Simulation summary

| Compound | Symmetry | Functional | Result |
|---|---|---|---|
| C4H7ONICl | P-1 | r2SCAN+rVV10 | elastic constant (C45) -2.5 GPa; elastic constant (C46) -2.6 GPa; elastic constant (C56) 3.4 GPa |
| CoNi₂ | Cmcm | DFT-r2SCAN | states at the Fermi level per eV per atom of its element (Co 3d) 0.99; states at the Fermi level per eV per atom of its element (Ni 3d) 0.69 |